First-principles data

HSE06 gives anorpiment (As2S3) [P-1] a calculated smallest valence-to-conduction band separation at the same k-point of 2.90 eV and a calculated band gap including spin-orbit coupling of 2.64 eV. As measured, As2S3 (amorphous) has an optical gap of 2.32 eV (298 K, Tauc gap). As measured, As2S3 (phase not stated) has a smallest direct gap of 2.9 eV (single crystal, optical absorption and reflectivity).

r2SCAN gives Ga₄Ta₁₁ [P2/m] a 5d orbital population per Ta atom (occupied states) of 4.0, an occupied Ta 5d band centre relative to EF of -2.12 eV, a 4s orbital population per Ga atom (occupied states) of 1.0, an occupied Ga 4s band centre relative to EF of -7.40 eV, a 4p orbital population per Ga atom (occupied states) of 2.4 and an occupied Ga 4p band centre relative to EF of -3.46 eV.

r2SCAN+rVV10 predicts that ordered Cs₂Te₀.₅S₀.₅ [P4/mmm] has an electron effective mass for density of states calculations of 0.37 m₀, a Nc at 300 K of 5.7e+18 per cm³, a CB1–CB2 separation of 0.48 eV, a valence-band hole effective mass of 2.8 m₀, a density-of-states mass md* for holes of 5.5 m₀ and a VB effective density of states at 300 K of 3.3e+20 per cm³.

r2SCAN+rVV10 predicts that ClScTe [Pmmn] has a calculated smallest direct gap including spin–orbit coupling (SOC) of 0.81 eV.

r2SCAN+rVV10 gives CrNiTe₄ [P2/m] an average Bader volume of Ni of 12.7 Å³, an average Bader volume of Cr of 11.9 Å³ and an average Bader volume of Te of 30.7 Å³.

r2SCAN shifted to the HSE06 gap gives CrKMnSe₃ [P2₁/m] a calculated onset–gap separation (E_onset − E_gap) of 0.28 eV, an optical absorption edge at 10 μm⁻¹ (direct transitions only) of 2.49 eV, a direct absorption coefficient at 589 nm of 0.27 per μm and a η_max of an ideal 0.5 μm thick solar cell (direct transitions only) of 17.8 %.

r2SCAN gives YZn3As3 [P63/mmc] a r2SCAN-calculated gap in the absence of spin-orbit effects of 0.41 eV.

r2SCAN+rVV10 predicts that selenium monobromide [P2₁/c] has a mean net atomic charge of Se from Bader analysis of 0.24 e and a mean net atomic charge of Br from Bader analysis of -0.24 e.

r2SCAN gives GaHfPd₆ [P4/mmm] a Vzz at the Hf nucleus of -0.35 ×10²¹ V/m², a hafnium electric field gradient (EFG) asymmetry parameter of 0.00, a magnitude of e²qQ/h at the Hf site of 28.3 MHz, a highest pure quadrupole resonance frequency of hafnium of 6.07 MHz, a Vzz at the Ga nucleus of 0.17 ×10²¹ V/m² and a gallium electric field gradient (EFG) asymmetry parameter of 0.00.

r2SCAN predicts that ordered Cu₃Ge₀.₇₅Si₀.₂₅ [P4/mmm] has a maximum ρλ over the transport axes of 8.47 ×10⁻¹⁶ Ω m².

r2SCAN+rVV10 predicts that C₁₂H₁₄CaN₈ [P2₁/c] has a modulus of rigidity of 6.6 GPa, a Young's modulus E of 17.4 GPa, a Poisson ratio (ν) of 0.33, a crystal density of 1.47 g/cm^3, an incompressibility K of 16.9 GPa and a universal anisotropy index A^U of 1.4.

r2SCAN+rVV10 gives C₃H₉B₃Cl₉N₃Si₃ [R3c] a hole mass parallel to the c-axis of 19 m₀.